Crystal & Symmetry & Case & Method & Remark & Highest Γ-point phonon frequency [cm^-1] \\
\hline
trigonal MgCa$_{2}$F$_{6}$ & P-31m, #162 & uniaxial strain ε = -1.5% along [0001] & PBEsol & without LO-TO splitting & 428 \\